rubidium hexafluorotantalate (RbTaF6) (space group Fm-3m), uniaxial strain ∥ [111]: +3% | PBEsol | average volume per atom: 26.2 A^3/atom
BrCl5CsLiTe (space group P1) | PBEsol | average volume per atom: 33.1 A^3/atom
AgHS (space group Aem2), +0.75% (100) biaxial strain | rVV10 | average volume per atom: 18.8 A^3/atom
Pb5Sn3 intermetallic (space group R3m) | PBEsol | average volume per atom: 38.9 A^3/atom
sodium bismuth selenide (Na3BiSe4) (space group Cmmm) | HSE06 | average volume per atom: 25.6 A^3/atom
Zn3Te2O (space group Cmc21) | PBEsol | average volume per atom: 21.0 A^3/atom
V8SeS3 (space group I4mm) | r2SCAN+D3(BJ) | average volume per atom: 14.3 A^3/atom
PdNi2AgSn2 intermetallic (space group Cmmm) | r²SCAN | average volume per atom: 17.8 A^3/atom